{"compound": "hexagonal boron nitride", "system": "O_N-Mg_B complex, at the measured lattice, charge -1, spin 1/2, about Cs symmetry, nucleus: B with 3 N at 1.48 to 1.51 Å, with the most spin", "method": "HSE", "C_Q(¹¹B) [MHz]": 0.96, "EFG asymmetry parameter η": 0.60, "atomic spin population (Voronoi partitioning) [electrons]": 0.409, "N_s↑ − N_s↓ in the atom's PAW sphere [electrons]": 0.023, "atomic p spin population ρ_p (PAW sphere) [electrons]": 0.183}
{"compound": "Si2N2O", "space_group": "Cmc21", "system": "B on Si's site next to N on O's site, charge +1, spin 1/2, about C1 symmetry, nucleus: B with 3 N at 1.47 to 1.48 Å, part of the defect, 3.42 Å from the atom with the most spin", "method": "HSE", "C_Q(¹¹B) [MHz]": 3.32, "EFG asymmetry parameter η": 0.08, "atomic spin population (Voronoi partitioning) [electrons]": 0.000}